First-principles data

Within GGA-PBEsol, In8AsPS4 (space group Amm2) is found to have a density of states within about 0.4 eV of the Fermi level of 0.272 states/eV per atom. Within GGA-PBEsol, Al5GaAs5Se (space group P1) (lattice fixed to that of ScAl5As5Se) is found to have a density of states within about 0.4 eV of the Fermi level of 0.338 states/eV per atom. Within optB86b-vdW+SOC, Ta2VSnSe8 (space group P3m1) (under uniaxial strain of -3% in the [11-20] direction) is found to have a density of states within about 0.4 eV of the Fermi level of 0.504 states/eV per atom, a largest spin moment on one atom of 1.225 μB and a largest orbital moment on one atom, in size of 0.026 μB. Within r²SCAN, CeY3Rh4P4 (space group C2) (+1% biaxial strain in the (001) plane) (remark: doubtful: the average over energy may be far from the value at the Fermi level itself, and can even change the other way) is found to have a density of states within about 0.4 eV of the Fermi level of 0.862 states/eV per atom.